DFT results

## Cu2P (space group Fm-3m), (111) facet, 12.5 Å film
BLYP results
D(E) averaged from about 0.2 eV below to about 0.2 eV above EF: 0.450 states/eV per atom

## MoRu7 (space group P-6m2), (11-20) facet, 5.4 Å film
HSE06 hybrid DFT results
D(E) averaged from about 0.2 eV below to about 0.2 eV above EF: 0.917 states/eV per atom